DFT results

The reaction O-H* + SiHCl3 → O-SiHCl2* + HCl on methylated amorphous SiO2 (a model of SiOCH), with 2.8 Si-CH3 and 1.4 OH per nm² (1.45 nm² cell, gas at 10 Pa) was studied in transition-state theory on optB88-vdW//r²SCAN+rVV10 (remark: not checked against measurements; one patch of a glass that a learned potential made; the slab may have a lower form), where its −kB d ln k_des/d(1/T) of the gaseous product at 250 °C equals 0.21 eV and its decadic logarithm of the rate constant for release of the gaseous product from the surface in s⁻¹ at 250 °C equals 12.0.